Computed values

1. orthorhombic GaBa2AsP (#59): HSE06 hybrid DFT density of states within about 0.2 eV of the Fermi level 0.279 states/eV per atom
2. monoclinic gadolinium pyrogermanate (#12): r2SCAN meta-GGA largest spin moment on one atom 6.751 μB
3. monoclinic AgTeI(100) surface (#12), 10.9 Å film: GGA-PBEsol ionization energy 5.2 eV
4. tetragonal SnHgK2Se4 (#121): DFT-LDA (remark: doubtful: it includes the strain energy of another functional's geometry) formation energy -0.7 eV per atom
5. Ta2TiO6 (P42/mnm): MACE-MPA-0 (machine-learned potential) (remark: without LO-TO splitting) highest zone-center phonon 660 cm⁻¹
6. MoPt2Si3 (Pmc21), In substituting for Si (next to 1 Mo, 5 Pt and 2 Si), 1 in 12: PBEsol+DMFT largest lasting moment of a d shell in the paramagnet 0.064 μB, largest instantaneous moment of a d shell 1.689 μB
7. tetragonal niobium nitride(110) surface (#109), 5.1 Å film: DFT-LDA ionization energy 3.3 eV
8. monoclinic Al8Mn4Sc (#12), zinc-on-aluminum substitution (Zn_Al) (12-fold site), 1 in 16: optPBE-vdW substitution energy 0.7 eV
9. orthorhombic Ba4SbS2(010) surface (#63), 14.6 Å film: GGA-PBEsol density of states within about 0.2 eV of the Fermi level 0.641 states/eV per atom
10. Mo3Ta2S10, neutral sulfur antisite on the molybdenum site (S_Mo) (site 3 of 3) in a sheet, 30-atom cell: optB88-vdW work function 6.0 eV
11. YGaAl2 (P4/mmm), Pb substituting for Al, 1 in 16: MACE-MPA-0 (machine-learned potential) substitution energy 0.6 eV
12. HfZrN2 (C2/m), (010) surface, 6.3 Å film: GGA-PBEsol density of states within about 0.2 eV of the Fermi level 0.636 states/eV per atom